Within MACE-MPA-0 (machine-learned potential), AgHg2LaBi2 (space group P-3m1) is found to have an elastic stiffness coefficient c11 of 56.39 GPa, an elastic stiffness coefficient c12 of 61.55 GPa, an elastic stiffness coefficient c13 of 40.39 GPa, an elastic stiffness coefficient c33 of 59.88 GPa and an elastic stiffness coefficient c44 of 6.76 GPa. Pb3Cd3SeTe5 (space group Cm) was studied in MACE-MPA-0 (machine-learned potential) (remark: without LO-TO splitting), where its highest-frequency Γ mode without LO–TO splitting equals 149 cm⁻¹.